## RbIn4 [I4/mmm], neutral In antisite on the Rb site (In_Rb), 25 atoms per supercell
r²SCAN results
average outward movement of the atoms coordinating the defect site: -0.028 Å
largest atomic shift in the host crystal: 0.083 Å

## Ca4RhPd3 [P4/mmm], neutral vacancy on the Pd sublattice (V_Pd) (site 1 of 3), 32 atoms per supercell
r²SCAN results
average outward movement of the atoms coordinating the defect site: 0.008 Å
largest atomic shift in the host crystal: 0.034 Å

## GaAlAsSb [P3m1], neutral vacancy on the Ga sublattice (V_Ga), 36 atoms per supercell
r²SCAN results
average outward movement of the atoms coordinating the defect site: -0.113 Å
largest atomic shift in the host crystal: 0.435 Å

## GaAlBAs3 [Cm], neutral vacancy on the As sublattice (V_As) (site 2 of 3), 36 atoms per supercell
r²SCAN results
remark: doubtful: the result may have an error that comes from the set-up or the analysis
average outward movement of the atoms coordinating the defect site: 0.369 Å

## TaRuPt2 [P4/mmm], neutral Pt-on-Ru antisite, 32-atom cell
r²SCAN results
average outward movement of the atoms coordinating the defect site: 0.026 Å
largest atomic shift in the host crystal: 0.049 Å

## Ba6HfO8 [Fm-3m], neutral vacancy on the Ba sublattice (V_Ba), 30 atoms per supercell
r²SCAN results
average outward movement of the atoms coordinating the defect site: 0.190 Å
largest atomic shift in the host crystal: 0.207 Å

## Rb2OsF2Cl4 [C2/m], neutral Os-on-Rb antisite, 36-atom cell
r²SCAN results
average outward movement of the atoms coordinating the defect site: 0.104 Å
largest atomic shift in the host crystal: 0.395 Å

## La3ZrO [Pm-3m], neutral O vacancy, 40-atom cell
r²SCAN results
average outward movement of the atoms coordinating the defect site: 0.036 Å
largest atomic shift in the host crystal: 0.036 Å

## MnSn2SbO8 [Cmmm], neutral vacancy on the Sn sublattice (V_Sn), 24 atoms per supercell
r²SCAN results
average outward movement of the atoms coordinating the defect site: 0.139 Å
largest atomic shift in the host crystal: 0.281 Å

## Ag4Zn3 [Cmmm], neutral Zn vacancy, 28-atom cell
r²SCAN results
remark: doubtful: the result may have an error that comes from the set-up or the analysis
average outward movement of the atoms coordinating the defect site: -0.159 Å

## Cd6HgSe7 [R3m], neutral Se vacancy (site 1 of 7), 42-atom cell
r²SCAN results
average outward movement of the atoms coordinating the defect site: -0.325 Å
largest atomic shift in the host crystal: 0.698 Å

## Rb2LiVO4 [Cmc21], neutral vacancy on the O sublattice (v_O) (site 3 of 3), 32 atoms per supercell
r²SCAN results
average outward movement of the atoms coordinating the defect site: 0.017 Å
largest atomic shift in the host crystal: 0.257 Å

## LiScRhSb [F-43m], neutral vacancy on the Sb sublattice (V_Sb), 64 atoms per supercell
r²SCAN results
average outward movement of the atoms coordinating the defect site: -0.491 Å
largest atomic shift in the host crystal: 1.067 Å

## SiGe3C4 [Cm], neutral C vacancy (site 4 of 4), 32-atom cell
r²SCAN results
average outward movement of the atoms coordinating the defect site: 0.009 Å
largest atomic shift in the host crystal: 0.174 Å

## barium metatantalate [P4/mmm], neutral vacancy on the O sublattice (V_O) (6-fold site), 36 atoms per supercell
r²SCAN results
average outward movement of the atoms coordinating the defect site: 0.159 Å
largest atomic shift in the host crystal: 0.159 Å

## Li2SiTeO6 [R3], neutral vacancy on the Li sublattice (V_Li) (6-fold site), 70 atoms per supercell
r²SCAN results
average outward movement of the atoms coordinating the defect site: 0.053 Å
largest atomic shift in the host crystal: 0.161 Å